Simulation summary

HSE06-D3(BJ)//r2SCAN+rVV10 with a CCSD(T) cluster correction run on amorphous SiO2 slab terminated with OH at an areal density of 4.1 nm⁻², etch step (*O)3SiF + HBr(g) → (*O)2SiBrF + *OH (HBr breaking the Si-O back bond), reacting Si: initial d(Si-F) = 1.58 Å, d(Si-O) = 1.60, 1.61, 1.63 Å, 1.63 Å bond broken, 1.45 nm² supercell (remark: not checked against measurements; one patch of a glass that a learned potential made; one site of one small amorphous model; the reference surface relaxed to a lower form; the surface is metastable, as it has a lower form) finished: E_ads = E(surface + reactant) − E(surface) − E(reactant) = -0.32 eV, relative energy of the product (separated reactants = 0) = -0.53 eV
HSE06-D3(BJ)//r2SCAN+rVV10 run on amorphous HfO2 with an areal OH density of 6.7 groups/nm², reaction O-H* + TaCl5 → O-TaCl4* + HCl (first ligand exchange), 1.19 nm² surface cell (remark: not checked against measurements; one patch of a glass that a learned potential made; other bonds change too) finished: adsorption energy before reaction, E(adsorbed) − E(separated) = -2.63 eV
rev-vdW-DF2//r2SCAN+rVV10 run on bare Cu(100) surface, reaction H2O → OH* + H* (dissociative adsorption), 1.01 nm² surface cell (remark: not checked against measurements) finished: adsorption energy before reaction, E(adsorbed) − E(separated) = -0.35 eV, product energy referenced to the separated reactants = -0.28 eV, E_rxn at the most stable site found (product vs. separated reactants) = -0.36 eV
rev-vdW-DF2//r2SCAN+rVV10 run on β-ZrF4(100) with one added ZrF4 unit, ligand transfer F* + Si(CH3)3(NMe2) → NMe2* + SiF(CH3)3, which hands NMe2 to the added Zr atom (originally bonded to 6 F), 1.54 nm² cell (remark: not checked against measurements) finished: E_ads of the reactant prior to reaction (more negative = stronger binding) = -1.20 eV, ΔE_r from isolated reactants to desorbed products = -0.11 eV, energy of the adsorbed products relative to the separated reactants, before desorption = -0.97 eV, desorption energy of the gaseous reaction product = 0.85 eV, overall reaction energy for the lowest-energy surface structure found, separated reactants to separated products = -0.29 eV
r2SCAN+rVV10 run on diamond(001)-2×1 with H on all other surface sites, reaction H(g) + Cl* → HCl(g) (abstraction by a radical) at a surface C atom, H* on an C next to the site, 1.01 nm² cell (remark: not checked against measurements) finished: adsorption energy before reaction, E(adsorbed) − E(separated) = -0.09 eV, reaction energy after desorption of the gaseous product, relative to the separated reactants = -0.69 eV, E(adsorbed products) − E(separated reactants), before desorption = -0.87 eV, energy cost of desorbing the gaseous product from the surface = 0.18 eV
HSE06-D3(BJ)//r2SCAN+rVV10 run on (2×1) phase of Cl-covered Ge(001), reaction GeH4(g) + Cl* → GeH3* + HCl(g) (exchange with a surface group; the two bonds swap partners) at a surface Sn atom next to Ge, 2.56 nm² surface cell (remark: not checked against measurements) finished: adsorption energy before reaction, E(adsorbed) − E(separated) = -0.23 eV, reaction energy after desorption of the gaseous product, relative to the separated reactants = -0.10 eV, E(adsorbed products) − E(separated reactants), before desorption = -0.20 eV, energy cost of desorbing the gaseous product from the surface = 0.11 eV
ωB97M-V//r2SCAN+rVV10 run on bare GaAs(110) surface, reaction H2S(g) → SH* + H* (dissociative adsorption; SH goes to the Ga atom and H to the As atom) at two bonded surface atoms (bare Ga and bare As), 1.35 nm² surface cell (remark: not checked against measurements) finished: adsorption energy before reaction, E(adsorbed) − E(separated) = -0.76 eV, product energy referenced to the separated reactants = -0.94 eV
rev-vdW-DF2//r2SCAN+rVV10 run on otherwise H-terminated 4H-SiC(0001), reaction H(g) + SiH2Cl* → SiH2* + HCl(g) (abstraction by a radical) at a surface Si atom, H* on an Si next to the site, 0.98 nm² cell (remark: not checked against measurements) finished: adsorption energy before reaction, E(adsorbed) − E(separated) = -0.03 eV, reaction energy after desorption of the gaseous product, relative to the separated reactants = -0.31 eV, E(adsorbed products) − E(separated reactants), before desorption = -0.42 eV, energy cost of desorbing the gaseous product from the surface = 0.12 eV
RPBE//r2SCAN+rVV10 run on bare Ru(0001), reaction CoCp2 → Co(C5H5)* + C5H5* (dissociative adsorption), 1.01 nm² cell (remark: not checked against measurements) finished: adsorption energy before reaction, E(adsorbed) − E(separated) = 0.03 eV, E_rxn at the most stable site found (product vs. separated reactants) = -1.79 eV
r2SCAN+rVV10 run on bare bixbyite Sc2O3(111), ligand transfer O* + CCl4 → O-CCl3* + Cl*, which hands Cl to a top Sc atom (originally bonded to 5 O), 1.67 nm² cell (remark: not checked against measurements) finished: E_ads of the reactant prior to reaction (more negative = stronger binding) = -0.94 eV
rev-vdW-DF2//r2SCAN+rVV10 run on bare W(110) surface, reaction NH3 → NH2* + H* (dissociative adsorption), 1.13 nm² surface cell (remark: not checked against measurements) finished: adsorption energy before reaction, E(adsorbed) − E(separated) = -1.21 eV, product energy referenced to the separated reactants = -2.06 eV
HSE06-D3(BJ)//r2SCAN+rVV10 run on Ge(100)-(2×1), with one OH and one H on each dimer, and every OH on the same side of the row, reaction O-H* + Sn(NMe2)4 → O-Sn(NMe2)3* + HNMe2 (first ligand exchange), 1.28 nm² cell (remark: not checked against measurements) finished: adsorption energy before reaction, E(adsorbed) − E(separated) = -1.19 eV, reaction energy after desorption of the gaseous product, relative to the separated reactants = -1.19 eV, E_rxn at the most stable site found (separated products vs. separated reactants) = -1.29 eV, E(adsorbed products) − E(separated reactants), before desorption = -1.50 eV, energy cost of desorbing the gaseous product from the surface = 0.31 eV